Compound; Space group; Case; Method; DOS within ~0.2 eV of EF [states/eV per atom]
NbMoCu₃Al₃; Pmm2; +2.4% uniaxial strain along [001], other dimensions held; DFT-PBEsol; 0.591
Zn₂Pt₃; R3̄m; -; DFT-PBEsol; 0.753